Within GGA-PBE, smithsonite (ZnCO3) [R-3c] (-3% biaxial strain in the (10-10) plane) is found to have a direction-averaged hole mass mh (harmonic mean) of 1.595 mₑ, a strain energy Es of 11.70 meV atom⁻¹ and an average in-plane stress (tensile positive) of -6.415 GPa.

monoclinic TiIrSi2 [P21/m, No. 11] ((001) biaxial strain, ε = -1%) was studied in r²SCAN, where its d_max from Ir to its first coordination shell equals 2.572 Å and its strain perpendicular to the (001) plane equals 1.286 %.

rhombohedral HfZrH4 [R-3m, No. 166] was studied in GGA-PBEsol, where its average volume per atom equals 8.8 Å³ per atom.

Within GGA-PBE, Cd2SnMgO4 [Pmm2] (+0.8% biaxial strain in the (001) plane) is found to have a strain energy Es of 0.571 meV atom⁻¹ and an average in-plane stress (tensile positive) of 0.717 GPa.